{"compound": "Sc4GaAlN2", "space_group": "P-6m2", "method": "HISS", "density of states within about 0.2 eV of the Fermi level [states/eV per atom]": 0.424}
{"compound": "blue gold (In2Au)", "system": "(311) surface, 7.9 Å slab", "method": "DFT (r2SCAN)", "density of states within about 0.2 eV of the Fermi level [states/eV per atom]": 0.439}
{"compound": "InNiY(10-10) slab", "space_group": "P-62m", "system": "12.7 Å slab", "method": "EV93", "density of states within about 0.2 eV of the Fermi level [states/eV per atom]": 0.865}
{"compound": "Fe2Ti4As3", "system": "(010) film, ~11 Å thick ({10-10} of the parent hexagonal lattice), outermost Ti replaced by Zr", "method": "hybrid DFT (HSE06)", "density of states within about 0.2 eV of the Fermi level [states/eV per atom]": 0.291, "spin polarisation near the Fermi level [%]": -40.88, "largest spin moment on one atom [μB]": 3.005}
{"compound": "TiTaSi", "space_group": "P4/nmm", "system": "(101) surface, 9.6 Å film", "method": "hybrid DFT (HSE06)", "density of states within about 0.2 eV of the Fermi level [states/eV per atom]": 0.618}
{"compound": "MgY5Sc4", "space_group": "P4/mmm", "method": "DFT-PBEsol", "density of states within about 0.2 eV of the Fermi level [states/eV per atom]": 1.631, "shear modulus (Hill average) [GPa]": 21.00, "Young's modulus (Hill average) [GPa]": 54.60, "elastic constant C11 [GPa]": 79.45, "elastic constant C12 [GPa]": 17.47, "elastic constant C13 [GPa]": 40.98}
{"compound": "Cu8Se(100) slab", "space_group": "I4/mmm", "system": "11.7 Å slab", "method": "DFT-PBEsol", "remark": "doubtful", "density of states within about 0.2 eV of the Fermi level [states/eV per atom]": 0.278}
{"compound": "Mg3Ca(10-11) slab", "space_group": "P63/mmc", "system": "3.9 Å slab", "method": "HISS", "remark": "doubtful", "density of states within about 0.2 eV of the Fermi level [states/eV per atom]": 0.516}
{"compound": "RuNi5", "space_group": "Pmmn", "system": "(010) surface, 3.7 Å film", "method": "HISS", "density of states within about 0.2 eV of the Fermi level [states/eV per atom]": 0.160, "spin polarisation near the Fermi level [%]": -26.17, "largest spin moment on one atom [μB]": 2.032}
{"compound": "Ni4CoFe2(11-20) slab", "space_group": "R3m", "system": "3.7 Å slab", "method": "DFT (r2SCAN)", "density of states within about 0.2 eV of the Fermi level [states/eV per atom]": 0.792, "spin polarisation near the Fermi level [%]": -58.39, "largest spin moment on one atom [μB]": 3.183}
{"compound": "PtRu(11-20) slab", "space_group": "R-3m", "system": "4.1 Å slab", "method": "MS-PBEl", "density of states within about 0.2 eV of the Fermi level [states/eV per atom]": 1.827}
{"compound": "Cu9Ag(101) slab", "space_group": "P4/mmm", "system": "5.1 Å slab", "method": "DFT-PBEsol", "remark": "doubtful: the k-mesh, or the interpolation on it, may be too coarse", "density of states within about 0.2 eV of the Fermi level [states/eV per atom]": 0.318}
{"compound": "Co3RhRu2(11-20) slab", "space_group": "P3m1", "system": "5.2 Å slab", "method": "DFT (r2SCAN)", "density of states within about 0.2 eV of the Fermi level [states/eV per atom]": 1.109, "spin polarisation near the Fermi level [%]": -21.15, "largest spin moment on one atom [μB]": 2.149}
{"compound": "Hf3Fe2Cu", "space_group": "P4/mmm", "system": "(110) surface, 10.9 Å film", "method": "hybrid DFT (HSE06)", "density of states within about 0.2 eV of the Fermi level [states/eV per atom]": 0.550}
{"compound": "Ba2SrReO6", "space_group": "C2/m", "method": "r²SCAN+D3(BJ)", "density of states within about 0.2 eV of the Fermi level [states/eV per atom]": 0.557}
{"compound": "Ru2WSi", "system": "(110) film, around 8 Å in thickness, indices relative to the ordered structure's axes", "method": "DFT (LDA)", "density of states within about 0.2 eV of the Fermi level [states/eV per atom]": 0.780}